Simulation summary

Li2SrGeS4 (I-42m), under +0.8% of biaxial strain in the (001) plane
functional: HSE06
calculated largest energy gap near the Fermi level: 3.149 eV
calculated energy gap between occupied and unoccupied states: 3.149 eV
experiment: unstrained Li2SrGeS4 (tetragonal, I-42m): band gap = 3.75 eV

GeMgO₆Ti₂ (R3, no. 146)
functional: LDA
remark: doubtful: the cell and its end members may not have kept one structure
ΔH_mix relative to MgTiO₃ (R-3) and GeTiO₃ (R-3): 66.19 meV per atom